Simulation summary

## SrPd2Ga3 (space group P6/mmm)
PET-OMat-S (machine-learned potential) results
minimum optical phonon frequency ω<sub>min</sub> at the Γ point (imaginary modes negative): 61.82 cm⁻¹

## Ge<sub>2</sub>PbSn (space group No. 156)
rev-vdW-DF2 results
minimum optical phonon frequency ω<sub>min</sub> at the Γ point (imaginary modes negative): 20.66 cm⁻¹

## Sr2AuAs (space group Fm-3m), on the lattice of Ca2AuAs
DFT (r2SCAN) results
minimum optical phonon frequency ω<sub>min</sub> at the Γ point (imaginary modes negative): 89.32 cm⁻¹

## L12 titanium trialuminide (space group No. 221), uniaxial ε_[110] = +1%, ε<sub>⊥</sub> = 0
MEAM (force field) results
minimum optical phonon frequency ω<sub>min</sub> at the Γ point (imaginary modes negative): 217.3 cm⁻¹

## NTiV<sub>2</sub> (space group No. 129)
PET-OMAD-S (machine-learned potential) results
minimum optical phonon frequency ω<sub>min</sub> at the Γ point (imaginary modes negative): 114.1 cm⁻¹

## Al<sub>4</sub>As<sub>3</sub>GaP<sub>2</sub> (space group No. 119), ε_[110] = -0.75%, uniaxial
DFT (r2SCAN) results
minimum optical phonon frequency ω<sub>min</sub> at the Γ point (imaginary modes negative): 78.09 cm⁻¹
average high-frequency dielectric constant: 8.271
static refractive index n(0) averaged over directions: 2.876

## LaO<sub>2</sub> (space group No. 12)
PET-OMat-S (machine-learned potential) results
minimum optical phonon frequency ω<sub>min</sub> at the Γ point (imaginary modes negative): 95.87 cm⁻¹

## AsHf<sub>2</sub>Zr<sub>2</sub> (space group No. 164)
hybrid DFT (HSE06) results
minimum optical phonon frequency ω<sub>min</sub> at the Γ point (imaginary modes negative): 71.96 cm⁻¹

## GaTaV (space group No. 74), ε<sub>biax</sub> = +0.5% in the (100) plane
MACE-MPA-0 (machine-learned potential) results
minimum optical phonon frequency ω<sub>min</sub> at the Γ point (imaginary modes negative): 83.15 cm⁻¹

## Hg<sub>3</sub>Mg<sub>3</sub>Se<sub>5</sub>Te (space group No. 156), lattice fixed to that of Cd<sub>3</sub>Hg<sub>3</sub>Se<sub>5</sub>Te
PET-OMAD-S (machine-learned potential) results
minimum optical phonon frequency ω<sub>min</sub> at the Γ point (imaginary modes negative): 15.53 cm⁻¹

## In2Te (space group R-3m), at 6 GPa
MACE-MPA-0 (machine-learned potential) results
minimum optical phonon frequency ω<sub>min</sub> at the Γ point (imaginary modes negative): 58.67 cm⁻¹

## GaHf<sub>2</sub>In (space group No. 38)
PET-OMat-S (machine-learned potential) results
minimum optical phonon frequency ω<sub>min</sub> at the Γ point (imaginary modes negative): 77.88 cm⁻¹

## AgGa<sub>2</sub>Y<sub>3</sub> (space group No. 123)
DFT-PBEsol results
minimum optical phonon frequency ω<sub>min</sub> at the Γ point (imaginary modes negative): 73.09 cm⁻¹

## CdHg<sub>5</sub>Te<sub>6</sub> (space group No. 156), ε_[0001] = -0.8%, uniaxial
DFT (r2SCAN) results
minimum optical phonon frequency ω<sub>min</sub> at the Γ point (imaginary modes negative): 14.52 cm⁻¹

## La<sub>6</sub>O<sub>2</sub>Sn<sub>3</sub> (space group No. 139)
hybrid DFT (HSE06) results
minimum optical phonon frequency ω<sub>min</sub> at the Γ point (imaginary modes negative): 42.96 cm⁻¹

## methane (space group No. 217), at p = 2 GPa
vdW-DF3-opt2 results
remark: doubtful: the pseudopotential, basis or grid may have caused an error
minimum optical phonon frequency ω<sub>min</sub> at the Γ point (imaginary modes negative): 247.0 cm⁻¹

## CHf<sub>3</sub>N<sub>2</sub> (space group No. 71)
PET-OMAD-S (machine-learned potential) results
minimum optical phonon frequency ω<sub>min</sub> at the Γ point (imaginary modes negative): 138.1 cm⁻¹

## Hf2ZrSSe5 (space group Cm), -2% biaxial strain in the (001) plane
MACE-MPA-0+D3(BJ) (machine-learned potential) results
minimum optical phonon frequency ω<sub>min</sub> at the Γ point (imaginary modes negative): 53.49 cm⁻¹

## AuBa<sub>2</sub> (space group No. 139)
DFT-PBEsol results
minimum optical phonon frequency ω<sub>min</sub> at the Γ point (imaginary modes negative): 53.54 cm⁻¹

## Cl<sub>2</sub>NbSe<sub>2</sub> (space group No. 12)
PET-OMAD-S+D3(BJ) (machine-learned potential) results
remark: doubtful: it relaxed to a cell whose proportions differ from the given one's by over 8%
minimum optical phonon frequency ω<sub>min</sub> at the Γ point (imaginary modes negative): 86.91 cm⁻¹

## AlCoMn (space group No. 129)
HSE12 results
remark: doubtful: it relaxed to a cell whose proportions differ from the given one's by over 8%
minimum optical phonon frequency ω<sub>min</sub> at the Γ point (imaginary modes negative): 108.2 cm⁻¹

## Au<sub>3</sub>In<sub>4</sub> (space group No. 166)
DFT-PBEsol results
minimum optical phonon frequency ω<sub>min</sub> at the Γ point (imaginary modes negative): 37.01 cm⁻¹

## BIn<sub>4</sub>P<sub>5</sub> (space group No. 160), lattice fixed to that of Ga<sub>4</sub>BP<sub>5</sub>
DFT-PBEsol results
minimum optical phonon frequency ω<sub>min</sub> at the Γ point (imaginary modes negative): -45.94 cm⁻¹

## Br<sub>3</sub>ClF<sub>4</sub>Rb<sub>2</sub>Sc<sub>2</sub> (space group No. 107), ε<sub>biax</sub> = -4.5% in the (001) plane
DFT (r2SCAN) results
minimum optical phonon frequency ω<sub>min</sub> at the Γ point (imaginary modes negative): -127.4 cm⁻¹
average high-frequency dielectric constant: 2.840
static refractive index n(0) averaged over directions: 1.685
n<sub>e</sub> − n<sub>o</sub>: 0.162

## O<sub>8</sub>SiTiZr<sub>2</sub> (space group No. 44)
MACE-MPA-0 (machine-learned potential) results
minimum optical phonon frequency ω<sub>min</sub> at the Γ point (imaginary modes negative): -103.8 cm⁻¹

## BBaS<sub>4</sub>Y (space group No. 12), lattice fixed to that of BaBiBS<sub>4</sub>
DFT-PBEsol results
minimum optical phonon frequency ω<sub>min</sub> at the Γ point (imaginary modes negative): -68.04 cm⁻¹
average high-frequency dielectric constant: 5.798
static refractive index n(0) averaged over directions: 2.408

## aluminium monosulfide (space group No. 58)
DFT-PBEsol results
minimum optical phonon frequency ω<sub>min</sub> at the Γ point (imaginary modes negative): 71.39 cm⁻¹
average κ<sub>L</sub> at 300 K: 13.35 W m-1 K-1
isotopically pure lattice thermal conductivity κ<sub>pure</sub> at 300 K, averaged over x, y and z: 13.46 W m-1 K-1

## CuW<sub>2</sub> (space group No. 164)
HISS+SOC results
minimum optical phonon frequency ω<sub>min</sub> at the Γ point (imaginary modes negative): 75.06 cm⁻¹

## Ba2SrTi3O9 (space group P3m1)
rigid-ion Morse (force field) results
remark: doubtful
minimum optical phonon frequency ω<sub>min</sub> at the Γ point (imaginary modes negative): 119.7 cm⁻¹

## Mg2Cd4S3Se3 (space group P3m1), at 3 GPa
DFT (r2SCAN) results
minimum optical phonon frequency ω<sub>min</sub> at the Γ point (imaginary modes negative): 21.82 cm⁻¹
average high-frequency dielectric constant: 5.167
static refractive index n(0) averaged over directions: 2.273

## CsSe<sub>3</sub>Si (space group No. 2)
PET-MAD-S 1.6+D3(BJ) (machine-learned potential) results
minimum optical phonon frequency ω<sub>min</sub> at the Γ point (imaginary modes negative): 37.88 cm⁻¹

## GaGeNa (space group No. 194)
SevenNet-0+D3(BJ) (machine-learned potential) results
remark: doubtful: it relaxed to a cell whose proportions differ from the given one's by over 8%
minimum optical phonon frequency ω<sub>min</sub> at the Γ point (imaginary modes negative): -31.01 cm⁻¹